Within DFT-LDA, LaYGa$_{2}$ (Amm2, orthorhombic) is found to have a DOS near E$_{F}$ (about ±0.2 eV) of 0.790 states/eV per atom and a mean Fermi speed of 2.487 10⁵ m/s.

Al$_{3}$Ge (Fm$\bar{3}$m, cubic) was studied in SCAN+rVV10 (remark: doubtful: the k-mesh, or the interpolation on it, may be too coarse), where its DOS near E$_{F}$ (about ±0.2 eV) equals 0.353 states/eV per atom and its mean Fermi speed equals 13.31 10⁵ m/s.

L10 VPt ((100)-plane biaxial strain: +4.5%, cell clamped out of plane) was studied in SCAN, where its DOS near E$_{F}$ (about ±0.2 eV) equals 0.652 states/eV per atom, its mean Fermi speed equals 4.757 10⁵ m/s, its elastic strain energy equals 105.0 meV/atom and its direction-averaged in-plane stress σ$_{ip}$ (positive for tension) equals 25.78 GPa.

HfTaSi (P4/nmm) was studied in DFT-LDA, where its DOS near E$_{F}$ (about ±0.2 eV) equals 0.415 states/eV per atom.

Within GGA-PBEsol, AgScO$_{2}$ (R$\bar{3}$m, rhombohedral) is found to have a DOS near E$_{F}$ (about ±0.2 eV) of 0.899 states/eV per atom and a mean Fermi speed of 1.842 10⁵ m/s.

Within GGA-PBEsol, HfZrSn (I4mm, tetragonal) is found to have a DOS near E$_{F}$ (about ±0.2 eV) of 0.573 states/eV per atom, a mean Fermi speed of 2.995 10⁵ m/s, a modulus of rigidity (Hill average) of 50.05 GPa, a polycrystalline Young's modulus (Hill) of 131.5 GPa, a single-crystal elastic constant C11 of 151.4 GPa and a single-crystal elastic constant C12 of 124.2 GPa.

Within r²SCAN, Zr$_{3}$In$_{2}$Si (P4/mmm, tetragonal) (at the lattice parameters of Zr$_{3}$In$_{2}$Al) is found to have a DOS near E$_{F}$ (about ±0.2 eV) of 0.560 states/eV per atom, a Drude ħω_p (rms average over x, y and z) of 4.186 eV, an intraband plasma energy for polarisation parallel to the basal plane of 4.958 eV, a ħω_p,c of 1.841 eV, a ρ$_{0λ}$ averaged over transport directions of 16.29 10⁻¹⁶ Ω m² and a bulk resistivity × MFP, basal plane of 11.89 10⁻¹⁶ Ω m².

Lu$_{3}$GeS$_{2}$ (P$\bar{3}$m1, trigonal) was studied in WC, where its DOS near E$_{F}$ (about ±0.2 eV) equals 0.290 states/eV per atom.

Within r2SCAN+D3(BJ), Cu2VS4 (P-42m) (+2.4% biaxial strain in the (001) plane) is found to have a DOS near E$_{F}$ (about ±0.2 eV) of 0.766 states/eV per atom, an elastic strain energy of 7.656 meV/atom and a direction-averaged in-plane stress σ$_{ip}$ (positive for tension) of 2.369 GPa.

TiPtS2Se2 (P-3m1) was studied in HSE06+D3(BJ), where its DOS near E$_{F}$ (about ±0.2 eV) equals 0.119 states/eV per atom.

Ti$_{2}$VWN$_{2}$ (P4mm, tetragonal) (at the lattice parameters of Ti$_{2}$TaWN$_{2}$) was studied in r²SCAN, where its DOS near E$_{F}$ (about ±0.2 eV) equals 0.671 states/eV per atom, its Drude ħω_p (rms average over x, y and z) equals 4.420 eV, its intraband plasma energy for polarisation parallel to the basal plane equals 5.175 eV, its ħω_p,c equals 2.246 eV, its ρ$_{0λ}$ averaged over transport directions equals 10.70 10⁻¹⁶ Ω m² and its bulk resistivity × MFP, basal plane equals 8.108 10⁻¹⁶ Ω m².

NiAu2In4 (R-3m) was studied in GGA-PBEsol, where its DOS near E$_{F}$ (about ±0.2 eV) equals 0.412 states/eV per atom, its modulus of rigidity (Hill average) equals 22.22 GPa, its polycrystalline Young's modulus (Hill) equals 61.35 GPa, its single-crystal elastic constant C11 equals 103.5 GPa, its single-crystal elastic constant C12 equals 75.26 GPa and its single-crystal elastic constant C13 equals 70.70 GPa.